According to GFN1-xTB (tight binding), AlB7N8 (Pmm2, #25) (remark: doubtful: it relaxed to a cell whose proportions differ from the given one's by over 8%) has a hole eff. mass (directional harmonic avg.) of 1.524 m_0.
At the PBE+D3 level, LaAlO3 (Imma) (-1% biaxial strain in the (001) plane) (remark: doubtful) shows a hole eff. mass (directional harmonic avg.) of 1.024 m_0.
According to PBE+D3, wurtzite aluminium antimonide (P63mc, #186) (ε_biax = +2.25% in the (0001) plane) has a hole eff. mass (directional harmonic avg.) of 0.177 m_0. Measurements on unstrained AlSb (F-43m) find a hole mass of 0.4 m_e (mean value).
At the LDA+SOC level, RbAu3Se2 (P-3m1, #164) (ε_biax = +3.6% in the (0001) plane) shows a hole eff. mass (directional harmonic avg.) of 0.453 m_0.
According to PBE+D3(BJ), AuScCl4 (C2/m, #12) (remark: doubtful) has a hole eff. mass (directional harmonic avg.) of 1.752 m_0.
At the LDA level, Zr2N2S (P63/mmc, #194) (+3% strain along the [1-100] axis, no transverse cell relaxation) shows a hole eff. mass (directional harmonic avg.) of 0.461 m_0, a strain energy Es of 11.11 meV atom⁻¹ and a uniaxial stress (tension positive) of 8.268 GPa.
At the PBEsol level, SnGeS4 (I-4) shows a hole eff. mass (directional harmonic avg.) of 0.562 m_0.
According to PBEsol, ordered Sc0.6In0.4N (I4/mmm, #139) (remark: doubtful: the gap is so narrow that the bands may be inverted) has a hole eff. mass (directional harmonic avg.) of 0.477 m_0.
According to RPBE, magnesium germanium nitride (P21/c, #14) ((010) plane strained biaxially by +2%, remaining dimensions unchanged) has a hole eff. mass (directional harmonic avg.) of 0.915 m_0, a strain energy Es of 8.715 meV atom⁻¹ and a mean in-plane stress (negative in compression) of 5.246 GPa.
At the PBE level, Hf2SnSiO8 (Cmm2, #35) (ε_biax = -1.5% in the (010) plane) shows a hole eff. mass (directional harmonic avg.) of 2.048 m_0 and a mean in-plane stress (negative in compression) of -8.382 GPa.
At the LDA level, MgCdZn2O4 (P3m1) (-1.5% biaxial strain in the (0001) plane, other dimensions held) shows a hole eff. mass (directional harmonic avg.) of 0.382 m_0.
According to PBEsol, HfSiO4 (P-6m2) (remark: doubtful) has a hole eff. mass (directional harmonic avg.) of 2.104 m_0.